Computed values

We ran rev-vdW-DF2 on Al(CH3O)I adsorbed on Al-terminated Al3Ta(110) and found that its minimum adsorbate–surface Al–Ta distance is 2.62 Å, its shortest bond between an Al atom of the adsorbate and an Al atom of the surface is 2.78 Å, its minimum adsorbate–surface O–Al distance is 1.93 Å, its d_C–H of the adsorbed species is 1.10 Å, its d_Al–O of the adsorbed species is 1.83 Å and its d_C–O of the adsorbed species is 1.44 Å. When AlMe3 adsorbed on bare θ-TaN(0001), ending in Ta (coverage 1.12 per nm², intact) is calculated with vdW-DF2 (remark: the surface is metastable, as it has a lower form; at best metastable, as a reacted form is lower in r2SCAN+rVV10), the shortest Al-Ta bond length between adsorbate and surface is 2.85 Å. We ran r2SCAN+rVV10 on Al(CH3)3 adsorbed on the bare Ta(110) surface (undissociated, 0.81 molecules/nm²) (remark: at best metastable, as a reacted form is lower in r2SCAN+rVV10) and found that its shortest Al-Ta bond length between adsorbate and surface is 2.80 Å, its shortest C-Ta bond length between adsorbate and surface is 2.34 Å, its shortest H-Ta bond length between adsorbate and surface is 2.15 Å, its largest adsorption-induced change in Al-C bond length is 0.169 Å and its largest adsorption-induced change in C-H bond length is 0.040 Å.